Simulation summary

Mn2VGa (Fm-3m) was studied in DFT (r2SCAN), where its reflectance (450 nm) equals 49 %, its reflectance (550 nm) equals 47 %, its reflectance (633 nm) equals 47 % and its reflectance (650 nm) equals 49 %. CaCo4Ga8 (I4/mmm) was studied in DFT (r2SCAN), where its largest spin moment within a sphere equals 1.15 μB and its best other order less best altermagnet equals -9.7 meV per magnetic atom. Within DFT (r2SCAN), CaIrZnGa (Cmc2_1, orthorhombic) (remark: metallic, and in good metals electrons carry most of the heat) is found to have a bulk over shear modulus of 2.15, a longitudinal sound speed of 3.49 km/s, a transverse sound speed of 1.87 km/s, a mean sound speed of 2.09 km/s, a Debye temperature of 233 K and a minimum lattice thermal conductivity of 0.56 W/(m K). Within DFT (r2SCAN), CoIrSi (P4/nmm) is found to have a mean Bader basin volume (Co) of 9.9 Å³, a mean Bader basin volume (Ir) of 18.1 Å³ and a mean Bader basin volume (Si) of 9.1 Å³. Within DFT (r2SCAN), YPt6Al (P4/mmm, tetragonal) is found to have a colour CIELAB (L*) of 80, a colour CIELAB (a*) of 1, a colour CIELAB (b*) of -5 and a colour CIELAB (C*) of 5. Within DFT (r2SCAN), Ti2TaV2B6 (Cmmm) is found to have a permittivity at 633 nm (ε1) of 4.4 and a permittivity at 633 nm (ε2) of 21. RhPdPt2 (P4/mmm, tetragonal) was studied in DFT (r2SCAN), where its mean spins with what they induce (Rh) equals 1.1 μB, its mean spins with what they induce (Pd) equals 0.31 μB and its mean spins with what they induce (Pt) equals 0.38 μB. Within r2SCAN+rVV10, C15H12Br2N2 (P-1, triclinic) is found to have a mean Bader basin volume (C) of 9.9 Å³, a mean Bader basin volume (H) of 6.4 Å³, a mean Bader basin volume (N) of 11.5 Å³ and a mean Bader basin volume (Br) of 36.0 Å³. Within r2SCAN+U, Ni5(PO4)4 (P-1, triclinic) is found to have an energy of formation of -1.89 eV per atom. MgHg(SeO4)2 (C2/m, monoclinic) was studied in DFT (r2SCAN), where its mean Bader charge (Mg) equals 1.79 e, its mean Bader charge (Hg) equals 1.25 e, its mean Bader charge (Se) equals 3.01 e and its mean Bader charge (O) equals -1.13 e. Ti2Ir2BiSb (Pm) was studied in DFT (r2SCAN), where its mean Bader charge (Ti) equals 1.50 e, its mean Bader charge (Ir) equals -1.65 e, its mean Bader charge (Bi) equals 0.11 e and its mean Bader charge (Sb) equals 0.20 e. Within r2SCAN+rVV10 shifted to the HSE06 gap, C10H8Dy2N4O14S (C2/c, monoclinic) is found to have a refractive index at 589 nm (at 35° from a) of 1.57, a refractive index at 589 nm (along b) of 1.82 and a refractive index at 589 nm (at 16° from c) of 1.86.